Q: What does DFT (r2SCAN) give for Hf₅Te₄ in I4/m, tetragonal?
A: The mean atomic volume is 24.2 Å^3/atom.

Q: What does r2SCAN+rVV10 give for Sr₄As₂O in I4/mmm, tetragonal?
A: The incompressibility is 53 GPa.